First-principles data

crystal	system	functional	remark	result
H-containing amorphous SiBCN (8 at.% H, simulated as Si28B24N54C8H10)	reaction B-C + H2O → B-OH + H-C of one molecule with one B-C bond, at one 1.64 Å bond picked for a low transition state and for a low product, with the attacked B bonded to 1 N and 2 C, and the leaving C to 2 B and 2 Si at angles of 91°, 117° and 121° to the bond, in the product	r2SCAN+rVV10	the glass is a bond-switching model; the molecule splits at another bond first	r(B_attacked–C_leaving) 2.99 Å; separation between the B under attack and the incoming molecule's O 1.36 Å; d(O_molecule–H_transferred) 2.50 Å; d(C_leaving–H_transferred) 1.10 Å
amorphous HfO2 with 6.7×10¹⁴ OH/cm²	reaction O-H* + Hf(NMe2)4 → O-Hf(NMe2)3* + HNMe2 (Hf(NMe2)4 = tetrakis(dimethylamido)hafnium) at a full inhibitor layer of 1,2,4-triazole (bound by triazole + OH* → C2H2N3* + H2O; 4.2 per nm²), 1.19 nm² slab cell, gas phase at 10 Pa	transition-state theory on r2SCAN+rVV10	not checked against measurements; a surface atom is drawn up, over an unknown barrier; one patch of a glass that a learned potential made; with estimated vibrations	log10 of the net rate per site in s⁻¹ at 150 °C, ignoring competing reactions -6.4; log10 of the net rate per site in s⁻¹ at 250 °C, ignoring competing reactions -6.6; log10 of the net rate per site in s⁻¹ at 350 °C, ignoring competing reactions -6.7
am-InGaZnO4	O atom (bonded to 3 In and 1 Ga; 3.04 Å from the defect) at interstitial H (charge +1; as a hydroxyl; nearest metals In at 2.4 Å, In at 2.6 Å, Ga at 2.9 Å, In at 3.0 Å and Ga at 3.1 Å)	LAK on r2SCAN geometries	such values missed their lab check; a learned potential made the glass	¹⁷O quadrupolar coupling constant C_Q 1.82 MHz
rock salt GaN with Zn on 16.7% of the cation sites and Zr on 16.7% of the cation sites	stress-free, one quasi-random Ga32Zn8Zr8N48 cell	r2SCAN+rVV10	-	V per cation 20.08 Å^3
Si(111) with every top Si atom bearing a single H	etch step (*Si)GeBr3 + HF(g) → *SiH + GeBr3F(g) (HF breaking the last Ge-Si back bond), cell area 1.15 nm²	transition-state theory on rev-vdW-DF2//r2SCAN+rVV10	r2SCAN+rVV10 missed its lab check on barriers; a lower path may exist	log10(rate/s⁻¹) per free site, from the gas at 1 Torr and 25 °C -29.3; log10(rate/s⁻¹) per free site, from the gas at 1 Torr and 250 °C -15.5; log10(rate/s⁻¹) per free site, from the gas at 1 Torr and 600 °C -8.1; log10 of the rate constant (s⁻¹) from the adsorbed state at 25 °C -23.9; log10 of the rate constant (s⁻¹) from the adsorbed state at 250 °C -8.7
shorted capacitor of monoclinic (P21/c) ZrO2 (001) between Ti-ended TiN(111) electrodes	8 cation planes thick, clamped to the polar phase's lattice, twofold axis a along the polar phase's long axis, rock-salt TiN strained to fit the film, abrupt single-domain model	spin-polarized r2SCAN+rVV10 on geometries relaxed without spin	not checked against measurements	excess energy over the otherwise identical capacitor with a polar film 2 meV per formula unit
monolayer HfS2 on a polar monolayer of α-In2Se3-type Ga2S3	1×1 on 1×1 cells, the polar layer strained to fit, the polar layer's dipole away from HfS2, which lies on its sixfold side	HSE06-D3(BJ) on r2SCAN+rVV10 geometries	not checked against measurements	vacuum-to-vacuum electrostatic potential step (top minus bottom) -1.608 V
reaction AlCpI2* → AlI2* + (Cp)* on Al/Sc-terminated Al3Sc(111)	-	optB88-vdW//rev-vdW-DF2	this method puts whole depositions too far uphill	reaction energy for separately adsorbed reactants and products -0.40 eV
otherwise adsorbate-free GaN(10-10) surface	reaction Ga(CH3)2* → GaCH3* + CH3* (decomposition of an adsorbed fragment; the group's CH3 moves to a surface Ga atom that is three or more bonds from its site, and its Ga atom bonds to a surface N atom that is two bonds from its site) at two bonded surface atoms (Ga-H and N-Ga(CH3)2), surface supercell of 1.32 nm²	rev-vdW-DF2//r2SCAN+rVV10	r2SCAN+rVV10 missed its lab check on barriers	reaction barrier 0.27 eV; ΔE‡_rev 0.47 eV
alpha-cristobalite SiO2 (101) surface, single silanol coverage 4.9 /nm²	reaction O-H* + O-BCl2* → (O)2BCl* + HCl (later ligand exchange; following O-H* + BCl3 → O-BCl2* + HCl; the grafted B is bonded to one O of the surface), surface supercell of 1.63 nm²	ωB97M-V//r2SCAN+rVV10	r2SCAN+rVV10 missed its lab check on barriers	reaction barrier 0.88 eV; Eb,rev referenced to the adsorbed products 0.77 eV
surface-bound HN(CH3)2 on silicon-terminated Mo3Si(110)	-	rev-vdW-DF2	this method missed its lab check	adsorption energy E_ads (negative = bound) -1.23 eV; formation energy (gas-phase references: CH4, NH3, H2) 0.67 eV
gas-phase dissociative electron attachment e⁻ + GeCl3(acac) → GeCl3⁻ + acac	acac: acetylacetonato	PBE0-D3(BJ)//ωB97X-D3(BJ)	not checked against measurements	thermodynamic threshold energy at 0 K -0.88 eV
Langmuir–Hinshelwood step RhCl3* + SiCl3* → RhCl2* + SiCl4* on the Si termination of RhSi(011) (structure type MnP, lattice constants b < a < c)	-	r2SCAN+rVV10//rev-vdW-DF2	this method puts whole depositions too far uphill	reaction energy for separately adsorbed reactants and products 0.54 eV
gas-phase reaction AuMe3(PEt3) → AuMe3 + PEt3	-	a collision-limit estimate on ωB97M(2)//PBE0-D3(BJ)	not checked against measurements	upper limit of log10 k∞ (k∞ in s⁻¹) at 200 °C -1.6; upper limit of log10 k∞ (k∞ in s⁻¹) at 300 °C 2.1; upper limit of log10 k∞ (k∞ in s⁻¹) at 400 °C 4.7
amorphous In-Ga-Zn oxide (In:Ga:Zn = 2:1:1)	In atom (bonded to 4 O; to 5 O without the defect; 2.49 Å from the defect) at an O vacancy (charge +2; the missing O was bonded to 1 In and 2 Ga; nearest metals Ga at 2.3 Å, In at 2.5 Å, Ga at 2.6 Å, In at 3.1 Å and In at 3.6 Å)	r2SCAN	such values missed their lab check, which had only other elements; a learned potential made the glass	¹¹⁵In nuclear quadrupole coupling constant (C_Q) -165 MHz; asymmetry parameter of the nuclear quadrupole interaction 0.10
amorphous phase of In-Ga-Zn-O with 1:1:2 cation stoichiometry	H atom (neighbours Zn at 1.53 Å (which has 3 O), In at 1.97 Å (5 O); nearest O at 2.52 and 2.65 Å) at interstitial H (charge -1; as H on metal; nearest metals Zn at 1.5 Å, In at 2.0 Å, In at 3.3 Å, Zn at 3.6 Å and In at 3.7 Å)	HSE06 on r2SCAN geometries	such values missed their lab check, which had only other elements; a learned potential made the glass; usually not the lowest form at this charge; includes a lasting rearrangement of the glass	NQCC C_Q for ²H 0.110 MHz; asymmetry parameter of the nuclear quadrupole interaction 0.06